Computed values

CuAl (P63/mmc); GGA-PBEsol (remark: doubtful: the cell is unstable against strain in DFT); elastic stiffness constant C11: 82.04 GPa; elastic stiffness constant C12: 133.4 GPa; elastic stiffness constant C13: 88.20 GPa; elastic stiffness constant C33: 157.0 GPa; elastic stiffness constant C44: 65.68 GPa
Al6WMo (P4/mmm); r²SCAN (remark: doubtful: the cell is unstable against strain in DFT); elastic stiffness constant C11: 169.4 GPa; elastic stiffness constant C12: 189.2 GPa; elastic stiffness constant C13: 95.57 GPa; elastic stiffness constant C33: 277.8 GPa; elastic stiffness constant C44: 98.89 GPa
TaSiGe2 (R-3m); PET-MAD-S 1.6 (machine-learned potential) (remark: doubtful: it relaxed to a cell whose proportions differ from the given one's by over 8%); elastic stiffness constant C11: 123.3 GPa; elastic stiffness constant C12: 127.2 GPa; elastic stiffness constant C13: 105.7 GPa; elastic stiffness constant C33: 238.3 GPa; elastic stiffness constant C44: 77.32 GPa
SnAu2Hf (Fm-3m); GGA-PBEsol (remark: doubtful: the cell is unstable against strain in DFT); elastic stiffness constant C11: 128.9 GPa; elastic stiffness constant C12: 143.0 GPa; elastic stiffness constant C44: 38.37 GPa
Pb2Cr (P6222); SevenNet-l3i5 (machine-learned potential); elastic stiffness constant C11: 56.05 GPa; elastic stiffness constant C12: 47.01 GPa; elastic stiffness constant C13: 32.55 GPa; elastic stiffness constant C33: 53.63 GPa; elastic stiffness constant C44: -36.13 GPa
CaGeN2 (R-3m); PET-MAD-S 1.6 (machine-learned potential) (remark: doubtful: the cell is unstable against strain in DFT); elastic stiffness constant C11: 83.19 GPa; elastic stiffness constant C12: 24.71 GPa; elastic stiffness constant C13: 42.03 GPa; elastic stiffness constant C33: 222.4 GPa; elastic stiffness constant C44: -2.92 GPa
Al3TiCo (P3m1); EAM (force field); elastic stiffness constant C11: 51.56 GPa; elastic stiffness constant C12: 75.54 GPa; elastic stiffness constant C13: 47.60 GPa; elastic stiffness constant C33: 107.4 GPa; elastic stiffness constant C44: 9.38 GPa
TiTaC (P3m1); r²SCAN (remark: doubtful: the cell is unstable against strain in DFT); elastic stiffness constant C11: 427.4 GPa; elastic stiffness constant C12: 102.5 GPa; elastic stiffness constant C13: 89.21 GPa; elastic stiffness constant C33: 411.7 GPa; elastic stiffness constant C44: -67.93 GPa
WAlCO (P3m1); PET-OMAD-S (machine-learned potential); elastic stiffness constant C11: 239.5 GPa; elastic stiffness constant C12: 254.4 GPa; elastic stiffness constant C13: 183.9 GPa; elastic stiffness constant C33: 252.8 GPa; elastic stiffness constant C44: -28.37 GPa
cubic gallium(III) antimonide; GGA-PBEsol; elastic stiffness constant C11: 78.59 GPa; elastic stiffness constant C12: 36.28 GPa [lab value: C11 = 88.39 GPa (single crystal, 298 K), C12 = 40.4 GPa (ZnS type, single crystal, adiabatic)]
TiWIrCu (P4mm); GGA-PBEsol (remark: doubtful: the cell is unstable against strain in DFT); elastic stiffness constant C11: 194.4 GPa; elastic stiffness constant C12: 291.5 GPa; elastic stiffness constant C13: 202.7 GPa; elastic stiffness constant C33: 315.2 GPa; elastic stiffness constant C44: 131.9 GPa